First-principles data

clean W(110) surface, reaction Mo(CO)6 → Mo(CO)5* + CO* at a full inhibitor layer of 1-hexyne (bound by BuCCH → C6H9* + ½ H2; 5.4 per nm²), less one molecule per cell,, at a gas pressure of 10 Pa, in a 1.48 nm² simulation cell / transition-state theory on rev-vdW-DF2//r2SCAN+rVV10 (remark: not checked against measurements; a structure isn't fully relaxed; an upper limit; from a constrained structure, not a true saddle; its electronic state is in doubt; other bonds change too; the final products' energy is unknown; the top may be a constrained point on the way into the layer; the true top may be higher; with estimated vibrations) / log10 of the net rate per site in s⁻¹ at 150 °C, for this reaction in the absence of competing ones: -23.1 / log10 of the net rate per site in s⁻¹ at 250 °C, for this reaction in the absence of competing ones: -19.2 / log10 of the net rate per site in s⁻¹ at 350 °C, for this reaction in the absence of competing ones: -16.5
methylated amorphous SiO2 (a model of SiOCH), with 2.8 Si-CH3 and 1.4 OH per nm², reaction Ru(tmm)(CO)3 → Ru(tmm)(CO)2* + CO (Ru(tmm)(CO)3 = tricarbonyl(trimethylenemethane)ruthenium) at a full inhibitor layer of butyl(dimethylamino)dimethylsilane (bound by SiMe2(nBu)(NMe2) + H* → SiC6H15* + C2H7N; 0.7 per nm²), 1.45 nm² cell, gas at 10 Pa / transition-state theory on HSE06-D3(BJ)//r2SCAN+rVV10 (remark: not checked against measurements; from a constrained structure, not a true saddle; one patch of a glass that a learned potential made; the slab may have a lower form; with estimated vibrations) / log10 of the net rate per site in s⁻¹ at 150 °C, for this reaction in the absence of competing ones: -17.9 / log10 of the net rate per site in s⁻¹ at 250 °C, for this reaction in the absence of competing ones: -14.5 / log10 of the net rate per site in s⁻¹ at 350 °C, for this reaction in the absence of competing ones: -12.2
amorphous Si3N4 with 4.3 NH2 and 4.3 NH per 100 Å² of surface, reaction [C5HF6O2]* + Mo(CO)6 → [C5HF6O2]Mo(CO)5* + CO at a full inhibitor layer of hexafluoroacetylacetone (enol) (bound by Hhfac + NH2* → C5HO2F6* + NH3; 1.7 per nm²), less one molecule per cell,, at a gas pressure of 10 Pa, in a 1.16 nm² simulation cell / transition-state theory on optB88-vdW//r2SCAN+rVV10 (remark: not checked against measurements; its edge-sharing tetrahedra may be unusually reactive; one patch of a glass that a learned potential made; the slab has a lower form; with estimated vibrations) / log10 of the net rate per site in s⁻¹ at 150 °C, for this reaction in the absence of competing ones: -7.5 / log10 of the net rate per site in s⁻¹ at 250 °C, for this reaction in the absence of competing ones: -6.0 / log10 of the net rate per site in s⁻¹ at 350 °C, for this reaction in the absence of competing ones: -4.9
clean Cu(111) surface, reaction Hf(NMe2)4 → Hf(NMe2)3* + NMe2* (Hf(NMe2)4 = tetrakis(dimethylamido)hafnium) at a full inhibitor layer of pivalic acid (bound by tBuCOOH → C5H9O2* + ½ H2; 3.4 per nm²), at a gas pressure of 10 Pa, in a 1.48 nm² simulation cell / transition-state theory on optB88-vdW//r2SCAN+rVV10 (remark: not checked against measurements; a higher saddle may lie on the way; an unconfirmed saddle; the inhibitors move aside, over an unknown barrier; the product can fall back, so it assumes a further step that takes 1 s; with estimated vibrations) / log10 of the net rate per site in s⁻¹ at 150 °C, for this reaction in the absence of competing ones: -38.4 / log10 of the net rate per site in s⁻¹ at 250 °C, for this reaction in the absence of competing ones: -34.6 / log10 of the net rate per site in s⁻¹ at 350 °C, for this reaction in the absence of competing ones: -32.0
bare (100) face of TiN, reaction [C4H7O]* + Ru(EtCp)2 → EtCp* + [C4H7O]Ru(EtCp)* (Ru(EtCp)2 = bis(ethylcyclopentadienyl)ruthenium) at a full inhibitor layer of butanal (bound by butanal → C4H7O* + ½ H2; 5.6 per nm²), less one molecule per cell,, at a gas pressure of 10 Pa, in a 1.78 nm² simulation cell / transition-state theory on rev-vdW-DF2//r2SCAN+rVV10 (remark: not checked against measurements; from a constrained structure, not a true saddle; the final products' energy is unknown; with estimated vibrations) / log10 of the net rate per site in s⁻¹ at 150 °C, for this reaction in the absence of competing ones: -48.5 / log10 of the net rate per site in s⁻¹ at 250 °C, for this reaction in the absence of competing ones: -39.4 / log10 of the net rate per site in s⁻¹ at 350 °C, for this reaction in the absence of competing ones: -33.2
amorphous HfO2 surface with an OH density of 6.7 nm⁻², reaction Hf(OtBu)4 → Hf(OtBu)3* + OtBu* (Hf(OtBu)4 = tetrakis(tert-butoxo)hafnium), at a gas pressure of 10 Pa, in a 2.39 nm² simulation cell / transition-state theory on optB88-vdW//r2SCAN+rVV10 (remark: r2SCAN+rVV10 missed its lab check on sticking probabilities; a higher saddle may lie on the way; an approximate top, which may be no true saddle; one patch of a glass that a learned potential made; the product can fall back, so it assumes a further step that takes 1 s; with estimated vibrations) / log10 of the net rate per site in s⁻¹ at 150 °C, for this reaction in the absence of competing ones: -4.7 / log10 of the net rate per site in s⁻¹ at 250 °C, for this reaction in the absence of competing ones: -3.8 / log10 of the net rate per site in s⁻¹ at 350 °C, for this reaction in the absence of competing ones: -5.7 / log10 of the net rate per site in s⁻¹ at 450 °C, for this reaction in the absence of competing ones: -7.8
Si(100)-(2×1) with H-Si-Si-H surface dimers (one H per dimer atom), reaction [C4H10O3P]* + Ru(tmm)(CO)3 → [C4H10O3P]Ru(tmm)(CO)2* + CO (Ru(tmm)(CO)3 = tricarbonyl(trimethylenemethane)ruthenium) at a full inhibitor layer of butylphosphonic acid (bound by BuPO3H2 + H* → PC4H10O3* + H2; 5.1 per nm²), less one molecule per cell,, at a gas pressure of 10 Pa, in a 1.18 nm² simulation cell / transition-state theory on rev-vdW-DF2//r2SCAN+rVV10 (remark: not checked against measurements; from a constrained structure, not a true saddle; with estimated vibrations) / log10 of the net rate per site in s⁻¹ at 150 °C, for this reaction in the absence of competing ones: -22.6 / log10 of the net rate per site in s⁻¹ at 250 °C, for this reaction in the absence of competing ones: -18.1 / log10 of the net rate per site in s⁻¹ at 350 °C, for this reaction in the absence of competing ones: -15.1
amorphous Al2O3 with 7.2 OH per nm², reaction Hhfac → hfac* + H* (by O-H scission; Hhfac = hexafluoroacetylacetone (enol)), 1.11 nm² cell, gas at 10 Pa / transition-state theory on optB88-vdW//r2SCAN+rVV10 (remark: r2SCAN+rVV10 missed its lab check on sticking probabilities; no saddle was found; one patch of a glass that a learned potential made; the path is probably at a poor site; the product can fall back, so it assumes a further step that takes 1 s; the slab has a lower form; with estimated vibrations) / log10 of the net rate per site in s⁻¹ at 150 °C, for this reaction in the absence of competing ones: -5.7 / log10 of the net rate per site in s⁻¹ at 250 °C, for this reaction in the absence of competing ones: -6.5 / log10 of the net rate per site in s⁻¹ at 350 °C, for this reaction in the absence of competing ones: -7.9 / log10 of the net rate per site in s⁻¹ at 450 °C, for this reaction in the absence of competing ones: -8.9
hydroxylated m-ZrO2(-111) slab carrying 4.5 bridging OH per nm², reaction Hf(MeCp)2Me2 → Hf(MeCp)2Me* + Me* (Hf(MeCp)2Me2 = dimethylbis(methylcyclopentadienyl)hafnium), at a gas pressure of 10 Pa, in a 1.33 nm² simulation cell / transition-state theory on rev-vdW-DF2//r2SCAN+rVV10 (remark: this method missed its lab check on sticking probabilities; the product can fall back, so it assumes a further step that takes 1 s; with estimated vibrations) / log10 of the net rate per site in s⁻¹ at 150 °C, for this reaction in the absence of competing ones: -3.1 / log10 of the net rate per site in s⁻¹ at 250 °C, for this reaction in the absence of competing ones: -5.4 / log10 of the net rate per site in s⁻¹ at 350 °C, for this reaction in the absence of competing ones: -6.9 / log10 of the net rate per site in s⁻¹ at 450 °C, for this reaction in the absence of competing ones: -8.0
clean Ru(0001) surface, reaction [C5H6O2]H* + Ru(EtCp)2 → [C5H6O2]Ru(EtCp)* + EtCpH (Ru(EtCp)2 = bis(ethylcyclopentadienyl)ruthenium) at a full inhibitor layer of acetylacetone (enol) (bound by Hacac → C5H7O2* + ½ H2; 2.5 per nm²), less one molecule per cell,, at a gas pressure of 10 Pa, in a 1.57 nm² simulation cell / transition-state theory on r2SCAN+rVV10 (remark: not checked against measurements; no saddle was found; the products lie above the transition state; with estimated vibrations) / log10 of the net rate per site in s⁻¹ at 150 °C, for this reaction in the absence of competing ones: -3.3 / log10 of the net rate per site in s⁻¹ at 250 °C, for this reaction in the absence of competing ones: -2.9 / log10 of the net rate per site in s⁻¹ at 350 °C, for this reaction in the absence of competing ones: -2.6
amorphous TiO2 surface with an OH density of 4.1 nm⁻², reaction Hf(NO3)4 → Hf(NO3)3* + NO3*, at a gas pressure of 10 Pa, in a 1.46 nm² simulation cell / transition-state theory on ωB97M-V//r2SCAN+rVV10 (remark: r2SCAN+rVV10 missed its lab check on sticking probabilities; a lower path may exist; one patch of a glass that a learned potential made; the product can fall back, so it assumes a further step that takes 1 s) / log10 of the net rate per site in s⁻¹ at 150 °C, for this reaction in the absence of competing ones: -1.9 / log10 of the net rate per site in s⁻¹ at 250 °C, for this reaction in the absence of competing ones: -1.7 / log10 of the net rate per site in s⁻¹ at 350 °C, for this reaction in the absence of competing ones: -3.4 / log10 of the net rate per site in s⁻¹ at 450 °C, for this reaction in the absence of competing ones: -5.2
amorphous Ta2O5 surface with an OH density of 4.7 nm⁻², reaction O-H* + Ru(tmm)(CO)3 → O-Ru(CO)3(tmm·H)* (Ru(tmm)(CO)3 = tricarbonyl(trimethylenemethane)ruthenium) at a full inhibitor layer of (dimethylamino)trimethylsilane (bound by SiMe3(NMe2) + H* → SiC3H9* + C2H7N; 3.9 per nm²), less one molecule per cell,, at a gas pressure of 10 Pa, in a 1.27 nm² simulation cell / transition-state theory on HSE06-D3(BJ)//r2SCAN+rVV10 (remark: not checked against measurements; one patch of a glass that a learned potential made; the product can fall back, so it assumes a further step that takes 1 s; the slab has a lower form; with estimated vibrations) / log10 of the net rate per site in s⁻¹ at 150 °C, for this reaction in the absence of competing ones: -21.9 / log10 of the net rate per site in s⁻¹ at 250 °C, for this reaction in the absence of competing ones: -20.4 / log10 of the net rate per site in s⁻¹ at 350 °C, for this reaction in the absence of competing ones: -19.4
clean Co(0001) surface, reaction CoCp2 → Co(C5H5)* + C5H5* (CoCp2 = bis(cyclopentadienyl)cobalt) at a full inhibitor layer of (dimethylamino)trimethylsilane (bound by SiMe3(NMe2) → SiC5H14N* + ½ H2; 2.0 per nm²), less one molecule per cell,, at a gas pressure of 10 Pa, in a 1.47 nm² simulation cell / transition-state theory on optB88-vdW//r2SCAN+rVV10 (remark: not checked against measurements; from a constrained structure, not a true saddle; the inhibitors move aside, over an unknown barrier; with estimated vibrations) / log10 of the net rate per site in s⁻¹ at 150 °C, for this reaction in the absence of competing ones: -4.2 / log10 of the net rate per site in s⁻¹ at 250 °C, for this reaction in the absence of competing ones: -1.7 / log10 of the net rate per site in s⁻¹ at 350 °C, for this reaction in the absence of competing ones: -1.4
amorphous MoO3 with 4.1 OH/nm² (model of the native oxide on Mo), reaction OH* + EtOH → OEt* + H2O (EtOH = ethanol), at a gas pressure of 10 Pa, in a 1.46 nm² simulation cell / transition-state theory on r2SCAN+rVV10 (remark: this method missed its lab check on sticking probabilities; one patch of a glass that a learned potential made) / log10 of the net rate per site in s⁻¹ at 150 °C, for this reaction in the absence of competing ones: 1.5 / log10 of the net rate per site in s⁻¹ at 250 °C, for this reaction in the absence of competing ones: 1.5 / log10 of the net rate per site in s⁻¹ at 350 °C, for this reaction in the absence of competing ones: 1.2 / log10 of the net rate per site in s⁻¹ at 450 °C, for this reaction in the absence of competing ones: 1.0
AlN(0001) with a mixed 3:1 NH2:NH3 termination, one group on every top Al atom, reaction N-H* + Hf(NEtMe)4 → N-Hf(NEtMe)3* + HNEtMe (Hf(NEtMe)4 = tetrakis(ethylmethylamido)hafnium), at a gas pressure of 10 Pa, in a 1.00 nm² simulation cell / transition-state theory on HSE06-D3(BJ)//r2SCAN+rVV10 (remark: r2SCAN+rVV10 missed its lab check on sticking probabilities; crowded by its periodic images; the polar slab has an unscreened field) / log10 of the net rate per site in s⁻¹ at 150 °C, for this reaction in the absence of competing ones: -5.3 / log10 of the net rate per site in s⁻¹ at 250 °C, for this reaction in the absence of competing ones: -5.2 / log10 of the net rate per site in s⁻¹ at 350 °C, for this reaction in the absence of competing ones: -5.1 / log10 of the net rate per site in s⁻¹ at 450 °C, for this reaction in the absence of competing ones: -5.1
disordered RuO2 layer on Ru(0001), with 3.8 OH per nm² (a model of ruthenium's native oxide), reaction HfCl4 → HfCl3* + Cl* at a full inhibitor layer of acetylacetone (enol) (bound by Hacac + OH* → C5H7O2* + H2O; 2.5 per nm²), 1.57 nm² cell, gas at 10 Pa / transition-state theory on rev-vdW-DF2//r2SCAN+rVV10 (remark: not checked against measurements; its electronic state is in doubt; one patch of a glass that a learned potential made; the product can fall back, so it assumes a further step that takes 1 s; with estimated vibrations) / log10 of the net rate per site in s⁻¹ at 150 °C, for this reaction in the absence of competing ones: -2.2 / log10 of the net rate per site in s⁻¹ at 250 °C, for this reaction in the absence of competing ones: -3.4 / log10 of the net rate per site in s⁻¹ at 350 °C, for this reaction in the absence of competing ones: -5.2